Simulation summary

## orthorhombic SnGeSi4 (Imm2), (100) surface, film thickness: 8.1 Å, termination: H
revPBE results
electron affinity: 3.46 eV

## rhombohedral Al2O3 (R3m), (11-20) surface, t_film = 9.0 Å
r2SCAN results
electron affinity: 2.83 eV
experimental value: Al2O3 (amorphous): electron affinity = 3 eV

## rhombohedral Zn3Cd2S3Se2 (R3m), (11-20) surface, t_film = 3.9 Å
LDA results
electron affinity: 3.81 eV

## monoclinic Sb2SSeTe (P2_1/m), two-dimensional (2D) nanosheet, 2L
PBE+D3(BJ) results
electron affinity: 4.57 eV

## rhombohedral ZnSnSe2 (R3m), two-dimensional (2D) nanosheet, 2L
LDA results
remark: doubtful
electron affinity: 5.94 eV

## tetragonal AuBr (P4_2/ncm), two-dimensional (2D) nanosheet, layer number N = 1
HSE06@PBE results
electron affinity: 2.89 eV

## monoclinic Bi2Sb2Se3Te3 (Cm), two-dimensional (2D) nanosheet, 2L
PBE+D3 results
remark: doubtful
electron affinity: 5.13 eV

## GeTe, (100) thin film, thickness t ≈ 12 Å
HSE06 results
remark: doubtful: this k-mesh is coarse for a metal
electron affinity: 3.63 eV

## orthorhombic MoWSe4 (Pmmn), two-dimensional (2D) nanosheet, 2L
PBEsol results
electron affinity: 3.90 eV

## Hf3S5Te (R3), sheet, 1 layer
PBE+D3(BJ) results
remark: doubtful
electron affinity: 4.95 eV

## cubic CaSO4 (F-43m), (110) surface, t_film = 9.0 Å
HSE06@PBE results
electron affinity: 2.22 eV

## CuPt-ordered Ga2AsSb (R3m), (11-20) surface, 8.5 Å film
PBE+D3(BJ) results
electron affinity: 3.97 eV